{"compound": "CuNCO", "space_group": "P21/m", "method": "HSE06+D3", "shortest bond length from O to its first coordination sphere [Å]": 1.179, "d_max from O to its first coordination shell [Å]": 1.179}
{"compound": "monoclinic POF", "space_group": "P21, No. 4", "method": "HSE06+D3", "shortest bond length from O to its first coordination sphere [Å]": 1.605, "d_max from O to its first coordination shell [Å]": 1.642}